r2SCAN meta-GGA predicts that tetragonal intermetallic YCu4Ga2 [I4/mmm] (at the lattice parameters of YCu4Al2) has an average nearest-neighbor distance ⟨dNN⟩ of 2.503 Å and an average Ga-site bond length (10 nearest neighbors) of 2.623 Å.

PET-OMat-S (machine-learned potential) gives tetragonal intermetallic Zr2MoIn [P4/mmm] a lowest ω_opt(Γ) (< 0 if imaginary) of 107.7 cm^-1.

DFT (PBEsol) gives Sc2HfAlN [P4/mmm] a density of states within about 0.2 eV of the Fermi energy of 0.489 states/eV per atom, a Voigt–Reuss–Hill shear modulus of 91.62 GPa, an E_VRH of 223.3 GPa, an elastic tensor component C11 of 253.1 GPa, an elastic tensor component C12 of 47.86 GPa and an elastic tensor component C13 of 72.84 GPa.

r2SCAN meta-GGA predicts that Ba6ZrSe8 [Fm-3m] has a ρ of 4.631 g/cm^3, an average nearest-neighbor distance ⟨dNN⟩ of 3.030 Å, a unit cell dimension a of 13.04 Å and a mean shortest distance from Se to any other atom of 2.890 Å.